crystal, space group, functional, remark, result
AlGa3InP5, R3m, DFT (r2SCAN), -, hole conductivity effective mass (directional harmonic mean) 0.316 mₑ
PbHgSSe, P3m1, DFT (LDA), -, hole conductivity effective mass (directional harmonic mean) 0.547 mₑ
Ca2ZrTiN4, P4mm, r2SCAN+SOC, -, hole conductivity effective mass (directional harmonic mean) 0.574 mₑ
As4Ga2SnZn, I-42m, DFT (r2SCAN), -, hole conductivity effective mass (directional harmonic mean) 0.091 mₑ
ZnAlGaSe2STe, P1, PBEsol+U, -, hole conductivity effective mass (directional harmonic mean) 0.313 mₑ
Ca5F4N4Sr3, Cm, DFT (r2SCAN), doubtful, hole conductivity effective mass (directional harmonic mean) 2.415 mₑ
SrHN, I4mm, DFT (LDA), -, hole conductivity effective mass (directional harmonic mean) 0.782 mₑ
BeSe5Zn4, I-4, DFT (r2SCAN), -, hole conductivity effective mass (directional harmonic mean) 0.318 mₑ
K2S3SeY2, Cm, DFT-PBEsol, doubtful: it relaxed to a cell whose proportions differ from the given one's by over 8%, hole conductivity effective mass (directional harmonic mean) 0.520 mₑ; arithmetic mean of the Voigt and Reuss shear moduli 24.84 GPa; VRH-averaged elastic modulus E 62.51 GPa; highest zone-center phonon frequency of the computed cell 264.6 1/cm; mixing enthalpy with respect to P-3m1 KYS2 and P-3m1 KYSe2 4.204 meV atom⁻¹; ν_H 0.258
Cd2I6LiNa, Cm, DFT (r2SCAN), doubtful, hole conductivity effective mass (directional harmonic mean) 0.782 mₑ
In3Ga5P2As6, R3m, mBEEF, doubtful: the gap is so narrow that the bands may be inverted, hole conductivity effective mass (directional harmonic mean) 0.096 mₑ
CsHgO2Rb, I4mm, DFT (r2SCAN), doubtful, hole conductivity effective mass (directional harmonic mean) 1.877 mₑ
K4Pd2S3O3, Cm, DFT-PBEsol, doubtful, hole conductivity effective mass (directional harmonic mean) 2.974 mₑ
Mg2Rb2SnTe4, C2/m, MS0, -, hole conductivity effective mass (directional harmonic mean) 0.660 mₑ
KLaSTe, R3m, DFT (r2SCAN), -, hole conductivity effective mass (directional harmonic mean) 0.669 mₑ
Al4As2NP, I-4, hybrid DFT (HSE06), doubtful, hole conductivity effective mass (directional harmonic mean) 1.107 mₑ
AlHgSeTe3Tl, P1, DFT (r2SCAN), -, hole conductivity effective mass (directional harmonic mean) 0.247 mₑ
S5Sn4Sr2Te, C2, AM05, doubtful, hole conductivity effective mass (directional harmonic mean) 0.159 mₑ
Ga4SSe2Te3, P1, BLYP, -, hole conductivity effective mass (directional harmonic mean) 0.835 mₑ
Ca2PbSe2SrTe2, P2/m, GLLB-SC, doubtful, hole conductivity effective mass (directional harmonic mean) 1.153 mₑ
CsHgLiSe2, I-4m2, mTASK, -, hole conductivity effective mass (directional harmonic mean) 0.825 mₑ
Pt3S4Se4Zr, P3m1, rVV10, -, hole conductivity effective mass (directional harmonic mean) 0.724 mₑ; highest zone-center phonon frequency of the computed cell 320.7 1/cm
Al2InN6Y3, C2/m, DFT (r2SCAN), -, hole conductivity effective mass (directional harmonic mean) 0.593 mₑ
Al5As2InN4, R3, DFT-PBEsol, -, hole conductivity effective mass (directional harmonic mean) 0.575 mₑ; arithmetic mean of the Voigt and Reuss shear moduli 42.60 GPa; VRH-averaged elastic modulus E 112.3 GPa; C11 197.7 GPa; C12 82.08 GPa
HgPb2Se6Sn3, Cm, vdW-DF-cx, -, hole conductivity effective mass (directional harmonic mean) 0.355 mₑ
YSbO2S, P3m1, DFT (r2SCAN), -, hole conductivity effective mass (directional harmonic mean) 0.554 mₑ
BiISr2, R-3m, DFT (r2SCAN), -, hole conductivity effective mass (directional harmonic mean) 0.456 mₑ; arithmetic mean of the Voigt and Reuss shear moduli 13.60 GPa; VRH-averaged elastic modulus E 33.96 GPa; C11 45.46 GPa; C12 14.55 GPa
MgGa2Se2Te2, C2, DFT (LDA), -, hole conductivity effective mass (directional harmonic mean) 0.238 mₑ
Ba2I2MgS2, I4/mmm, LAK, -, hole conductivity effective mass (directional harmonic mean) 0.925 mₑ
Li2MgRb2Se4Zn, C222, optB86b-vdW, doubtful, hole conductivity effective mass (directional harmonic mean) 1.089 mₑ
Cl4Cs2Zn, I4/mmm, hybrid DFT (HSE06), doubtful, hole conductivity effective mass (directional harmonic mean) 7.167 mₑ
Cd4MgSSe4, Imm2, WC, -, hole conductivity effective mass (directional harmonic mean) 0.258 mₑ